{"compound": "sinoite (Si₂N₂O)", "system": "Zn incorporated on the Si sublattice, charge +1, spin 3/2, about C1 symmetry, nucleus: Si with 1 O at 1.61 Å and 3 N at 1.70 to 1.75 Å, 3.36 Å from the atom with the most spin, mean of 3 alike", "method": "PBEsol on HSE06 geometries", "remark": "not fully relaxed; the isotropic part lacks core polarization", "Fermi-contact hyperfine coupling a for silicon-29 [MHz]": 6.60, "axial component b of the ²⁹Si hyperfine tensor (A∥ = a + 2b) [MHz]": 0.14}
{"compound": "Nb_Al in Al₃Sc(111) (top surface layer, Al/Sc-terminated)", "method": "rev-vdW-DF2", "remark": "this method missed its lab check on pure metals", "energy to replace one aluminum atom with niobium using the elemental solids as reservoirs [eV]": 1.61, "ΔE_seg (this site minus the equivalent site at 4.9 Å depth) [eV]": 0.43}
{"compound": "Si₄O₅N₂ in non-crystalline form", "system": "one Ne atom, at the migration bottleneck of one glass model, inside a ring with 7 Si, 3 N and 4 O members, centred 2.2 Å from the nearest atom before gas insertion, tightest contact 2.40 Å from guest Ne to host O", "method": "PBE0-D3(BJ) on r²SCAN+rVV10 geometries", "remark": "not checked against measurements; a learned potential made the glass", "activation energy of permeability (peak of the lowest-barrier path across the glass, gas-phase reference) [eV]": 0.43, "percolation barrier for diffusion through the glass, measured from the deepest site [eV]": 0.50}
{"compound": "Al-doped tetragonal (P42/nmc) Hf₀.₅Zr₀.₅O₂ with Al on 12.5% of cation sites and compensating vacancies on 3.12% of O sites", "system": "εxx = εyy = 0% referred to the polar phase's (001) plane, this phase's own lowest-energy orientation, one SQS realization, Hf₁₄Zr₁₄Al₄O₆₂", "method": "r²SCAN+rVV10", "remark": "the tetragonal cell is distorted, and is tetragonal only on average", "effective coordination number of oxygen": 3.1, "mean bond length around O [Å]": 2.083}